{"formula": "non-crystalline In–Ga–Zn oxide with [In]:[Ga]:[Zn] = 5:1:3", "case": "O atom (neighbours In at 2.12 Å (which has 6 O), In at 2.12 Å (4 O), In at 2.14 Å (4 O), In at 2.23 Å (6 O); 2.61 Å from the defect) at an O vacancy (charge +1; the missing O was bonded to 4 In; nearest metals In at 2.0 Å, In at 2.3 Å, In at 2.4 Å, In at 2.6 Å and In at 3.7 Å)", "xc": "LAK on r2SCAN geometries", "remark": "a learned potential made the glass; it may ionize in a larger cell; this form is never the stable one in HSE06", "s-orbital spin population in the atom's PAW sphere [electrons]": 0.008, "p-orbital spin population in the atom's PAW sphere [electrons]": 0.064}
{"formula": "gaseous MoO2(NH2)2", "case": "name: diamidodioxomolybdenum", "xc": "binary-encounter-Bethe (BEB) theory on Hartree-Fock orbitals with an ωB97M-V threshold", "remark": "not checked against measurements; Hartree-Fock's electronic state may differ from DFT's", "total ionization cross section at an incident electron energy of 10 eV [Å²]": 0.0176, "total ionization cross section at an incident electron energy of 12 eV [Å²]": 0.246, "total ionization cross section at an incident electron energy of 15 eV [Å²]": 0.960, "total ionization cross section at an incident electron energy of 20 eV [Å²]": 3.04, "total ionization cross section at an incident electron energy of 30 eV [Å²]": 6.55, "total ionization cross section at an incident electron energy of 50 eV [Å²]": 9.86}
{"formula": "As-for-S substitution in a freestanding 1T-phase HfS2 monolayer", "xc": "rev-vdW-DF2", "remark": "a further charge may be stable", "most stable charge state for E_F at midgap [e]": -1}
{"formula": "gas-phase dissociative electron attachment e⁻ + SiH3(NHMe) → SiH3 + NHMe⁻", "xc": "ωB97M-V//ωB97X-D3(BJ)", "remark": "not checked against measurements", "thermodynamic threshold (T = 0 K) [eV]": 3.72}
{"formula": "clean Ru(0001)", "case": "reaction C3H7ClSi* → C3H7* + ClSi* at a full inhibitor layer of trichloro(propyl)silane (bound by Si(nPr)Cl3 → SiC3H7Cl* + 2 Cl*; 1.3 per nm²), simulation cell cross-section 1.57 nm²", "xc": "r2SCAN+rVV10", "remark": "an unconfirmed saddle", "d_TS(Si–C) of the bond cleaved in the reaction [Å]": 2.23, "lower limit of the transition-state imaginary frequency [1/cm]": 142}
{"formula": "gas-phase dissociation SnMe2(NMe2)⁺ → SnMe2 + NMe2⁺", "xc": "ωB97M-V//ωB97X-D3(BJ)", "remark": "not checked against measurements; a ground state's spin is unsure; the ion is taken intact, though it has a lower isomer", "fragmentation energy at 0 K [eV]": 4.35}
{"formula": "interstitial B at the (211) twin boundary in θ-CuAl2", "case": "1 solute atom per 0.74 nm²", "xc": "RPBE", "remark": "not checked against measurements", "free-surface minus interface segregation energy per solute atom (Rice-Wang, negative = embrittling), with the most stable site on either fracture surface [eV]": 0.24}
{"formula": "Ag at the Σ7 (321)/[-111] symmetric tilt GB in bcc Mo", "case": "on the Mo site under the strongest compression, 1 solute/0.93 nm²", "xc": "DFT-r2SCAN", "remark": "this method missed its lab check", "E_seg relative to a substitutional site in bulk Mo (negative if bound) [eV]": -0.77}
{"formula": "amorphous Si3N4 surface with 4.3 NH2 nm⁻² and 4.3 NH nm⁻²", "case": "reaction N-H* + MoCl5 → N-MoCl4* + HCl at a full inhibitor layer of octylphosphonic acid (bound by OctPO3H2 + NH2* → PC8H18O3* + NH3; 4.3 per nm²), 10 Pa gas pressure, 1.16 nm² cell", "xc": "transition-state theory on HSE06-D3(BJ)//r2SCAN+rVV10", "remark": "not checked against measurements; from a constrained structure, not a true saddle; its edge-sharing tetrahedra may be unusually reactive; one patch of a glass that a learned potential made; other bonds change too; the final products' energy is unknown; the slab has a lower form; with estimated vibrations", "log10 of net reaction events per site per second at 250 °C, disregarding competing reactions": -40.8, "log10 of net reaction events per site per second at 400 °C, disregarding competing reactions": -32.1, "log10 of net reaction events per site per second at 550 °C, disregarding competing reactions": -26.6}
{"formula": "N dangling bond (backed by three Ga) near the interface of SiO2 on GaN(1-100)", "case": "1.0 angstroms inside the GaN from interface 1", "xc": "DFT-HSE06", "remark": "one site in one model; shallow levels aren't counted", "lowest-energy charge state with the Fermi level at the GaN valence band edge [e]": 0.00, "equilibrium charge state with E_F at the conduction band edge of GaN [e]": -1}
{"formula": "a 3-layer stack of WSi2N4 in AbBcBbA BcCaCcB CbBaBbC stacking", "case": "sites lettered from the bottom, anions in capitals", "xc": "DFT (LDA)", "remark": "not checked against measurements; the LDA lacks long-range dispersion", "interlayer binding energy per interface [meV/Å^2]": 11.23}
{"formula": "N on O's site in amorphous Ga-Zn oxide (Ga:Zn = 2:1)", "case": "at an O site originally bonded to Ga at 1.89 Å, Ga at 1.93 Å, Ga at 1.96 Å", "xc": "DFT-r2SCAN", "remark": "a learned potential made the glass; not checked against measurements, and a related check on crystals missed; a single hole may be bound too weakly; one site in one model; includes a lasting rearrangement of the glass", "(0/+) charge transition level below the CBM [eV]": 1.17, "(−/0) charge transition level below the CBM [eV]": 1.29, "(0/+) charge transition level above the VBM [eV]": 0.38, "(−/0) charge transition level above the VBM [eV]": 0.26}
{"formula": "ilmenite polymorph of LaYbO3", "case": "no external stress", "xc": "DFT-PBEsol", "remark": "not checked against measurements; the ilmenite-type cell's phonons weren't tested", "energy relative to perovskite [meV per formula unit]": 326.8}
{"formula": "reaction Al(CH3CH(CH2)CH3)2(Cp)* → Al(CH3CH(CH2)CH3)(Cp)* + CH3CH(CH2)CH3* on Al-terminated γ-TiAl(110)", "xc": "harmonic transition-state theory on rev-vdW-DF2", "remark": "this method missed its lab check on barriers; the saddle has no imaginary mode on a rigid slab", "decadic logarithm of the forward rate coefficient in s⁻¹ at 200 °C": 12.2, "decadic logarithm of the forward rate coefficient in s⁻¹ at 300 °C": 12.3, "decadic logarithm of the forward rate coefficient in s⁻¹ at 400 °C": 12.3, "log10(k_rev/s⁻¹) at 300 °C, per site at unit coverages": 5.8, "log10 γ at 300 °C, γ = reaction probability per gas-surface collision": -0.3}
{"formula": "the reaction Ti(CH3)Cl3* → Ti(CH3)Cl2* + Cl* on Si-terminated C54-TiSi2(111)", "xc": "harmonic transition-state theory on rev-vdW-DF2", "remark": "this method missed its lab check on barriers", "decadic logarithm of the forward rate coefficient in s⁻¹ at 200 °C": 4.7, "decadic logarithm of the forward rate coefficient in s⁻¹ at 300 °C": 6.2, "decadic logarithm of the forward rate coefficient in s⁻¹ at 400 °C": 7.2, "log10 γ at 300 °C, γ = reaction probability per gas-surface collision": -2.7}
{"formula": "HfZrO4", "sg": "P21", "case": "Ge on Zr's site, an ordered alloy", "xc": "r2SCAN with HSE06 band edges + a polaron self-interaction correction", "remark": "the carriers may be the host's own; a charge may not be stable; the host's gap may be too narrow; the carriers probably lie mostly on the host's atoms", "(+/2+) charge transition level above the VBM [eV]": 0.84, "(+/2+) charge transition level below the CBM [eV]": 4.86}
{"formula": "amorphous SiO2 with one OH group to six Si (modelled as Si36O75H6)", "case": "reaction Si-OH + H2 → Si-H + H2O of one molecule with one Si-OH bond, at one 1.61 Å bond picked as typical, with the attacked Si bonded to 4 O, and the leaving O to 1 H and 1 Si at an angle of 127° to the bond", "xc": "r2SCAN+rVV10", "remark": "the glass is a bond-switching model", "zero-point correction ΔE_ZPE for the intact molecule adjacent to the bond before reaction (vs. isolated molecule and pristine glass) [eV]": 0.03, "ZPE(TS) − ZPE(free gas) − ZPE(empty glass) [eV]": 0.12, "zero-point energy correction to the energy of reaction (from the gas-phase molecule and the empty glass, with the by-product released as free gas) [eV]": 0.16}
{"formula": "the reaction CHCHCHCHCO* + O* → CCHCHCHCO* + OH* on Rh(111)", "xc": "harmonic transition-state theory on rev-vdW-DF2", "remark": "this method missed its lab check on barriers", "common logarithm of the rate constant of the forward reaction in s⁻¹ per site, at 200 °C and unit coverages": -1.4, "common logarithm of the rate constant of the forward reaction in s⁻¹ per site, at 300 °C and unit coverages": 1.2, "common logarithm of the rate constant of the forward reaction in s⁻¹ per site, at 400 °C and unit coverages": 3.1, "log10(k_rev/s⁻¹) at 300 °C, per site at unit coverages": 3.2}
{"formula": "fluorine interstitial (F_i) in amorphous InGaZnO4", "case": "fluoride site in the -1 state, F–cation distances 1.91 Å (Ga) and 2.09 Å (Zn), E_F at the CB edge, ref. ½F2", "xc": "DD-PBE0", "remark": "a learned potential made the glass; not checked against measurements; one site in one model", "E^f (q = -1) [eV]": -3.72}
{"formula": "wurtzite Al0.67Sc0.33N with Gd on 12.5% of the cation sites", "case": "stress-free, one quasi-random Al26Sc16Gd6N48 cell, uniform polarization reversal through the layered hexagonal structure", "xc": "HSE06 on r2SCAN+rVV10 geometries", "remark": "not checked against measurements", "ferroelectric switching barrier [meV per formula unit]": 111.6}
{"formula": "4H-SiC slab with SiO2-covered polar surfaces", "case": "Si atom (bonded to 4 O at 1.61 to 1.62 Å; 4.2 Å from the defect's centre; 5.1 Å into the amorphous SiO2 from the interface at the C face (000-1) of 4H-SiC) at interstitial H (charge +1; 3.8 Å into the amorphous SiO2 from the interface at the Si face (0001) of 4H-SiC) in a stack", "xc": "HSE06 ΔSCF", "remark": "atoms' shifts narrowly missed their lab check; one small model of the interface; a bond of the stack has broken; the frozen core made Si's shifts 12% too large in test molecules", "Si 2p core-level shift (CLS) referenced to the same atom in the defect-free cell [eV]": 0.45}
{"formula": "the gas-phase reaction SnEt4 + H2S → SnEt3(SH) + C2H6", "xc": "transition-state theory on CCSD(T)//PBE0-D3(BJ)", "remark": "not checked against measurements; the barrier from the reactants' complex may be much higher", "log10 of the pseudo-first-order rate coefficient (s⁻¹) at 200 °C under 100 Pa of the co-reactant": -13.6, "log10 of the pseudo-first-order rate coefficient (s⁻¹) at 300 °C under 100 Pa of the co-reactant": -10.7, "log10 of the pseudo-first-order rate coefficient (s⁻¹) at 400 °C under 100 Pa of the co-reactant": -8.7}
{"formula": "MgO", "sg": "Fm-3m", "case": "shear plane (001), shear direction [100], remaining stresses zero", "xc": "DFT-r2SCAN", "shortest Mg–O bond length at peak stress among bonds present in the unstrained crystal [Å]": 2.04, "d_max(Mg–O) at peak stress over pairs that are neighbors at zero strain [Å]": 2.35}
{"formula": "non-crystalline In–Ga–Zn oxide with [In]:[Ga]:[Zn] = 2:2:1", "case": "O atom (bonded to 1 In and 2 Ga; 2.51 Å from the defect) at interstitial H (charge -1; as H on metal; nearest metals In at 1.8 Å, Ga at 2.7 Å, In at 2.9 Å, Ga at 3.3 Å and Ga at 3.7 Å)", "xc": "HSE06 on r2SCAN geometries", "remark": "such values missed their lab check; a learned potential made the glass; usually not the lowest form at this charge; includes a lasting rearrangement of the glass", "¹⁷O NMR quadrupolar coupling parameter C_Q [MHz]": 5.38}